Calculated properties

crystal; theory; result
NaCl(100)/ZnPdF₆(112̄0); r2SCAN+rVV10 with HSE06 band edges; "VBO (NaCl − ZnPdF₆) 2.34 eV; CBO (NaCl − ZnPdF₆) 5.12 eV"
P-4m2 AlGaAs2(100) [zincblende (110)] on I-4 ZnAl2Te4(100); r2SCAN+rVV10 with HSE06 band edges; "VBO (AlGaAs₂ − ZnAl₂Te₄) 0.459 eV; CBO (AlGaAs₂ − ZnAl₂Te₄) 0.0129 eV"